Ir(111) surface with a 1/4 ML (2×2) oxygen overlayer in fcc hollow sites, surface Ir atom (bonded to 9 Ir, and to Cl and Mo of the adsorbate; 1.1 Å below the adsorbate-free surface's top heavy atom) beside reacted MoCl5 (split into Cl4Mo (on Ir and O) and Cl (on Ir)), θ = 0.98 nm⁻² | r2SCAN ΔSCF on r2SCAN+rVV10 geometries (remark: its lab check passed, but had no case like this; other products may be lower) | core-level Ir 4f7/2 binding energy (from the Fermi level, calibrated to one measured line): 60.47 eV | core-level Ir 4f7/2 binding-energy shift (relative to the substrate's own line): -0.34 eV | initial-state part of the Ir 4f7/2 shift (relative to the substrate's own line): -0.37 eV | final-state (screening) part of the Ir 4f7/2 shift (relative to the substrate's own line): 0.03 eV